Crystal & Symmetry & System & Method & Remark & Result \\
\hline
clean (100) surface of TiN & - & intact adsorbed MoCl5, areal coverage of 0.86 per square nanometer & r2SCAN on r2SCAN+rVV10 geometries & may be in another magnetic state & work function with the adsorbate 5.11 eV \\
clean C54-TiSi2(001) surface & - & reaction Hf(NMe2)4 → Hf(NMe2)3* + NMe2* (Hf(NMe2)4 = tetrakis(dimethylamido)hafnium) at a full inhibitor layer of bis(dimethylamino)dimethylsilane (bound by SiMe2(NMe2)2 → SiC4H12N* + C2H6N*; 1.3 per nm²), less one molecule per cell,, 1.57 nm² supercell & r2SCAN+rVV10 & the slab has a lower form & Bader charge of the reacting Si atom at the transition state -0.90 e; Bader charge of the reacting Hf atom at the transition state 2.13 e; Bader charge of the reacting N atom at the transition state -1.21 e \\
am-InGaZnO4 & - & Zn atom (bonded to 4 O; 3.67 Å from the defect) at interstitial H (charge +1; as a hydroxyl; nearest metals In at 2.4 Å, In at 2.7 Å, Zn at 2.8 Å, Ga at 2.8 Å and In at 2.9 Å) & LAK on r2SCAN geometries & such values missed their lab check; a learned potential made the glass & quadrupole coupling C_Q of ⁶⁷Zn 20.2 MHz \\
a-Al2O3 with an OH site density of 7.2 sites/nm² & - & reaction OH* + PhPO3H2 → C6H6O3P* + H2O (PhPO3H2 = phenylphosphonic acid), at a gas pressure of 10 Pa, in a 1.11 nm² simulation cell & transition-state theory on rev-vdW-DF2//r2SCAN+rVV10 & this method missed its lab check on sticking probabilities; includes a surface proton's move; one patch of a glass that a learned potential made; the slab has a lower form; with estimated vibrations & Arrhenius activation energy of the reaction from the adsorbed state (250 °C) 0.56 eV; log10 of the rate constant of the reaction from the adsorbed state in s⁻¹ (250 °C) 8.9 \\
decomposition of adsorbed MoO(OH)I2 to adsorbed MoOI2 and adsorbed OH on the Mo(321) surface & - & - & rev-vdW-DF2 & this method puts whole depositions too far uphill; a bond is so stretched that an adsorbate may be little more than its pieces & reaction energy (each species adsorbed separately) -0.64 eV \\
adsorbate-free Ru(0001) & - & surface Ru atom (bonded to H and 9 Ru, and to S of the adsorbate; 0.1 Å above the adsorbate-free surface's top heavy atom) beside reacted MeSH (split into CH3S (on Ru) and H (on Ru)), areal coverage of 0.99 per square nanometer & RPBE ΔSCF on r2SCAN+rVV10 geometries & its lab check passed, but had no case like this; other products may be lower & core-level Ru 3d5/2 binding energy (from the Fermi level, calibrated to one measured line) 279.79 eV; core-level Ru 3d5/2 binding-energy shift (relative to the substrate's own line) -0.20 eV \\
2H polytype of WSe2 (P63/mmc) with phosphorus replacing 6.25% of the selenium (2.0×10²¹ dopant atoms per cm³) & - & layered bulk crystal, periodic neutral dopants, pristine r2SCAN+rVV10 cell, no SOC & LAK on r2SCAN+rVV10 geometries & not checked against measurements & shift of the valence band edge on doping (aligned at the host's cores) 0.352 eV; spectral weight kept by the valence band edge 78 %; share of the valence band edge on P 13 %; shift of the conduction band edge on doping (aligned at the host's cores) 0.076 eV; spectral weight kept by the conduction band edge 95 %; share of the conduction band edge on P 0.8 % \\
neutral W atom interacting with a neutral Tl atom in vacuum & - & lowest-energy electronic solution found, head-on encounter, energy as ECM & scalar-relativistic Hartree-Fock & not checked against measurements; lacks spin-orbit coupling, which matters here & distance of closest approach (at 1 eV) 2.422 Å; distance of closest approach (at 3 eV) 2.201 Å; distance of closest approach (at 10 eV) 1.910 Å; distance of closest approach (at 30 eV) 1.615 Å; distance of closest approach (at 100 eV) 1.295 Å \\
InGaZnO4 (R3m) with Nb on 25% of the Zn sites (3.1×10²¹ cm⁻³) & - & crystal with Ga and Zn in separate layers, periodic array of neutral dopants, at the undoped r2SCAN lattice, no spin-orbit coupling & LAK on r2SCAN geometries & not checked against measurements & magnetic moment per dopant 2.02 μB; magnetic moment on Nb 1.51 μB; magnetic moment on Nb's neighbors 0.08 μB \\
monoclinic hafnium oxide & P21/c, No. 14 & pair made of an interstitial nitrogen atom and a tin atom occupying a hafnium lattice site, charge +2, C1 symmetry, local vibrational mode: the highest of 2 & r2SCAN & its lab check passed, but had no case like this & isotope shift of the harmonic wavenumber (¹⁵N in place of ¹⁴N at the defect's N) -23.5 cm-1; isotope shift of the harmonic wavenumber (¹⁸O in place of ¹⁶O at an O 1.35 Å from the defect's N) -15.7 cm-1 \\
diamond (carbon) & - & diffusion of interstitial gold, path: the lowest for long-range travel, charge -1 & r2SCAN & this method missed its lab check & lowest principal value of the saddle's elastic dipole less the ground state's orientation average (positive if it expands the crystal) -37.0 eV; middle principal value of the saddle's elastic dipole less the ground state's orientation average (positive if it expands the crystal) -16.3 eV; highest principal value of the saddle's elastic dipole less the ground state's orientation average (positive if it expands the crystal) 64.1 eV \\
NiAl & Pm-3m & Ga on Ni's site & RPBE + defect scattering theory & not checked against measurements & residual resistivity in the dilute limit 2.45 μΩ cm per at.% \\
single Pt adatom at an A-type step on Pt(111) & - & - & transition-state theory on RPBE with PBEsol's prefactor & the same calculation in r2SCAN+rVV10 missed its lab check on barriers & rate per path of hopping on the terrace (25 °C) 6.5e+07 s⁻¹; rate per path of hopping on the terrace (100 °C) 5.2e+08 s⁻¹; rate per path of hopping on the terrace (250 °C) 5.4e+09 s⁻¹; rate per path of hopping on the terrace (400 °C) 2e+10 s⁻¹ \\
wurtzite-type GaN with magnesium substituted on 8.33% and titanium on 8.33% of the cation sites & - & (0001) film, +2% epitaxial strain, one Ga40Mg4Ti4N48 SQS supercell & r2SCAN+rVV10 & not checked against measurements & static permittivity perpendicular to c (at fixed strain) 10.84; static permittivity along c (at fixed strain) 12.38 \\
alpha-quartz SiO2 & P3221 & B on Si's site next to a vacancy of O, charge 0, spin 1/2, about C1 symmetry, nucleus: Si with 3 O at 1.62 to 1.63 Å, with the most spin & PBEsol on HSE06 geometries & - & net spin on the atom (in its Voronoi cell) 0.677 electrons \\
copper (Cu) & Fm-3m, No. 225 & substitutional Rh on the Cu site at the (111) intrinsic stacking fault & PBEsol on r2SCAN geometries & not checked against measurements & segregation energy (on the site nearest the fault plane, negative if bound) 0.021 eV; segregation energy (on the lowest site near the fault, negative if bound) -0.010 eV \\
β-gallium oxide & - & silver atom occupying a gallium lattice site, gallium site having 6 oxygen neighbours, mean distance 2.00 Å, excess of spin-up over spin-down worth 0 μB at charge +2 and 1 μB at charge +1 & HISS & a lower electronic state was found; the host also self-traps holes; such barriers missed their lab check, and real ones can be far lower & classical capture barrier from the configuration-coordinate curves (hole capture at charge +1) 0.05 eV; Marcus capture barrier (hole capture at charge +1) 0.05 eV \\
the gas-phase dissociation InCl2(OH) → InCl2 + OH & - & - & B2GP-PLYP-D3(BJ)//ωB97X-D3(BJ) & not checked against measurements & bond dissociation energy at 0 K 3.43 eV \\
adsorbate-free Rh(111) & - & surface Rh atom (bonded to 9 Rh, and to Zn of the adsorbate; level with the adsorbate-free surface's top heavy atom; one of 3 alike) beside reacted ZnEt2 (split into C2H5Zn (on Rh) and C2H5 (on Rh)), areal coverage of 1.01 per square nanometer & r2SCAN on r2SCAN+rVV10 geometries & other products may be lower & Bader charge of Rh (ground state) -0.14 e; Bader charge of Rh (with the core hole, counting its charge) -0.24 e \\
gas-phase dissociative electron attachment e⁻ + ZrCl2(OMe) → ZrCl2⁻ + OCH3 & - & - & B2GP-PLYP-D3(BJ)//ωB97X-D3(BJ) & not checked against measurements & thermochemical threshold energy at 0 K 3.89 eV \\
adsorbate-free Ir(111) & - & surface Ir atom (bonded to 9 Ir, and to S of the adsorbate; 0.1 Å above the adsorbate-free surface's top heavy atom) beside intact adsorbed EtSH, areal coverage of 0.98 per square nanometer & PBEsol ΔSCF on r2SCAN+rVV10 geometries & its lab check passed, but had no case like this & core-level Ir 4f7/2 binding energy (from the Fermi level, calibrated to one measured line) 60.67 eV; core-level Ir 4f7/2 binding-energy shift (relative to the substrate's own line) -0.14 eV \\
neutral Be atom interacting with a neutral I atom in vacuum & - & zero of energy at infinitely separated atoms, lowest electronic state obtained & scalar-relativistic PBE0 & not checked against measurements; the basis may hold a barely bound electron too tightly & interaction energy (0.3 Å apart) 1739.4 eV \\
GaN(0001) with 75% Cl coverage relative to the top-layer Ga sites & - & surface Ga atom (bonded to 3 N and Cl; 2.1 Å below the surface's top heavy atom; one of 12 alike) & r2SCAN ΔSCF on r2SCAN+rVV10 geometries & its lab check passed, but had no case like this; the slab has an unscreened polarization field; its calibration, in a metal, may not carry over & core-level Ga 2p3/2 binding energy (from the vacuum level, calibrated to one measured line) 1123.91 eV \\
the aqueous cleavage of the Si-N bond of Si(NH2)3-NHSi(OH)3 (a cluster model of silicon nitride) by F⁻ & - & 3 further explicit waters, etchant at 1 mol/L, associative path & ωB97M-V/C-PCM//B3LYP-D4 & this method missed its lab check & Gibbs energy of the fourth intermediate relative to the separated reactants (adduct, 25 °C) 26.3 kJ/mol; Gibbs energy of the fifth transition state relative to the separated reactants (Si-N breaks, 25 °C) 32.9 kJ/mol; Gibbs energy of the product complex relative to the separated reactants (25 °C) -28.2 kJ/mol \\